Crystal & Symmetry & System & Method & Remark & Result \\
\hline
gas-phase NbF$_5$(C$_2$H$_4$) fragmenting into NbF$_4$(C$_2$H$_4$) and atomic fluorine & - & - & ωB97M-V//ωB97X-D3(BJ) & not checked against measurements & bond dissociation energy (BDE) at 0 K 5.10 eV \\
Ni(CH3CH(CH3)NCHCHNC(CH3)CH3)(iPr-dad) adsorbed on Ni/Si-terminated NiSi(111) precovered with 13.0 Si per nm² & - & 1.54 nm² cell, iPr-dad: 1,4-diisopropyl-1,4-diazabutadiene & rev-vdW-DF2 & the surface itself rearranges; the search may have missed a lower arrangement of the layer & adsorbate net charge from Bader charge analysis -2.10 e; change in work function due to adsorption -1.09 eV; wavenumber of the stiffest harmonic adsorbate mode 3057 cm-1 \\
the reaction Ru(CH2CHCHCH2)(PhEt)* → Ru(cyclo[C(CHCH3)CHCHCHCHCH])(CH2CHCHCH2)* + H* on Ru(0001) precovered with 1.3 PhEt per nm² & - & 1.59 nm² cell, PhEt: ethylbenzene & rev-vdW-DF2 & this method missed its lab check on clean surfaces' barriers & activation barrier relative to the adsorbed reactant 0.40 eV; transition-state energy relative to the gas-phase reactant -2.21 eV; coverage-induced shift of the transition-state energy from its clean-surface value, both relative to the gas phase 0.72 eV \\
H-terminated Si(110) except at the reaction site & - & reaction Si2H6(g) → Si2H5* + H* (dissociative adsorption; Si2H5 goes to the Ge atom and H to the Si atom) at two bonded surface atoms (bare Si and bare Ge), cell cross-section 1.25 nm² parallel to the surface & HSE06-D3(BJ)//r2SCAN+rVV10 & r2SCAN+rVV10 missed its lab check on barriers & activation barrier from the adsorbed state 0.37 eV; TS energy vs. separated reactants -0.24 eV; ΔE‡_rev 2.05 eV; overall kinetic barrier (largest cumulative energy climb between any state and a later one) 0.37 eV \\
dissociation step *MoO$_2$(CH$_3$)Cl → *MoO$_2$Cl + *CH$_3$ on the (321) facet of Mo & - & - & rev-vdW-DF2 & this method missed its lab check; the barrier may be too low, as DFT didn't follow the whole path & activation barrier relative to the adsorbed reactant 0.24 eV \\
the gas-phase dissociative electron attachment e⁻ + CHF=CH → C2HF + H⁻ & - & parent molecule: 2-fluorovinyl radical & r2SCAN-D4//ωB97X-D3(BJ) & not checked against measurements & thermochemical threshold at 0 K 1.64 eV \\
gaseous W(CO)2(N2) & - & name: dicarbonyl(dinitrogen)tungsten & B2GP-PLYP-D3(BJ)//ωB97X-D3(BJ) & not checked against measurements & ionization energy without geometry relaxation 7.89 eV; AIE 7.90 eV; vertical electron affinity 1.68 eV; adiabatic electron affinity EA_ad 1.79 eV; E(neutral) − E(anion) at the anion's equilibrium geometry 1.80 eV \\
the gas-phase reaction InF3(OH2) → InF3 + H2O & - & - & PBE0-D3(BJ) & this method missed its lab check & BDE at 298 K 91.8 kJ/mol; reaction entropy at a temperature of 298 K and a pressure of 1 bar 120 J/(mol K) \\
gas-phase reaction Mn(EtCp)2 + H2O → Mn(EtCp)(OH) + EtCpH & - & - & transition-state theory on r2SCAN-D4//PBE0-D3(BJ) & not checked against measurements; a ground state's spin is unsure; the products need a change of spin; the barrier from the reactants' complex may be much higher & log10 of the pseudo-first-order rate constant in s⁻¹ at 100 Pa of co-reactant and 200 °C -11.1; log10 of the pseudo-first-order rate constant in s⁻¹ at 100 Pa of co-reactant and 300 °C -8.7; log10 of the pseudo-first-order rate constant in s⁻¹ at 100 Pa of co-reactant and 400 °C -7.0 \\
quartz (silica) & P3$_2$21 & O self-interstitial, charge +1, spin 1/2, about C1 symmetry, nucleus: Si with 4 O at 1.57 to 1.78 Å, 1.78 Å from the atom with the most spin & r2SCAN on HSE06 geometries & the isotropic part lacks core polarization & ²⁹Si Fermi contact term 14.2 MHz; anisotropic HF interaction constant b for ²⁹Si (defined by A∥ = a + 2b) -0.59 MHz \\
O$_2$ adsorbed on the Rh(111) surface precovered with 4.0 × 10^14 Cl atoms/cm² & - & 1.01 nm² of surface per periodic cell & RPBE//rev-vdW-DF2 & the same calculation in rev-vdW-DF2 missed its lab check on clean surfaces; an adsorbed state may be short-lived & change in adsorption energy relative to the clean surface (positive = weaker binding) 0.20 eV \\
extra Bi atom in fluorosilicate glass (SiOF) with 7% F & - & charge state -1, E$_F$ at midgap, averaged over the lowest-energy site of each cell & HSE06 on r2SCAN geometries & not checked against measurements; the glass is a bond-switching model & E$_{sol}$ vs. isolated Bi atom 3.28 eV \\